## RbCuTiPN (Pmm2)
MACE-MPA-0 (machine-learned potential) results
energy of mixing from RbCuTiN2 and RbCuTiP2 in the P-4m2 structure: 43.60 meV/atom